HfCr₅Ga₂ (P-4m2)
functional: r2SCAN
energy of formation: 0.21 eV/atom